Crystal; Symmetry; System; Theory; Remark; Highest zone-center phonon [cm-1]
high-temperature hexagonal barium aluminate; -; [1-100] axis strained uniaxially by +1.5%; HSE06; without LO-TO splitting; 977
tetragonal LaCo₂SiGe; I4mm; -; HSE06; without LO-TO splitting; 380
rhombohedral FrFeF₆; R-3m; -; HSE03; without LO-TO splitting; 683
monoclinic LuVS₄; C2/c; lattice parameters set to LuNbS₄ values; SevenNet-0 (machine-learned potential); without LO-TO splitting; 402
cubic Mg₂NiPd; Fm-3m; -; vdW-DF2; without LO-TO splitting; 298
Nb8AsP7; Cmm2; at 3 GPa; r²SCAN; without LO-TO splitting; 403
tetragonal InGa₂Al₂N₅; I-4m2; -; PET-OMat-S (machine-learned potential); without LO-TO splitting; 729
orthorhombic Ba₂HfOS₃; Immm; -; HSE06; without LO-TO splitting; 360
Cu2HgSnTe4; I-42m; -; SOGGA; without LO-TO splitting; 188
tetragonal LiYSe₂; I4₁/amd; -; r²SCAN; without LO-TO splitting; 193
tetragonal Cd₄SnSiO₈; I-4; -; r²SCAN+D3(BJ)-ATM; without LO-TO splitting; 885
trigonal FeGa₂O₄; P-3m1; -; rVV10; without LO-TO splitting; 644
triclinic zinc metagermanate (ZnGeO₃); P-1; -; r²SCAN+D3(BJ); without LO-TO splitting; 807
rhombohedral KLi₂Sb; R3m; -; BLYP; without LO-TO splitting; 375
stannite Cu₂CdGeTe₄; -; -; PET-OMat-S+D3(BJ) (machine-learned potential); without LO-TO splitting; 228
CdPbBi2; I-42d; -; PBEsol; without LO-TO splitting; 132
CaIn2Ge2; P-3m1; -; PBEsol; without LO-TO splitting; 189
rhombohedral BaSrPdGa; R3m; external pressure of 6 GPa; HSE06; without LO-TO splitting; 160
monoclinic InB₃SbAs₃; Pm; -; MACE-MPA-0 (machine-learned potential); without LO-TO splitting; 431
Ag2CuPSe4; I-4; -; r²SCAN; without LO-TO splitting; 366
orthorhombic ScAl₃N₄; Amm2; +2% isotropic strain within the (010) plane; PBEsol; without LO-TO splitting; 702
cubic ZrFe₄Au; F-43m; -1% isotropic strain within the (001) plane; PBEsol; without LO-TO splitting; 326
cubic beryllium peroxide (BeO₂); Pa-3; -; SevenNet-0 (machine-learned potential); without LO-TO splitting; 805
tetragonal Ga₂AlBN₄; P-42m; -0.75% isotropic strain within the (001) plane; r²SCAN; without LO-TO splitting; 776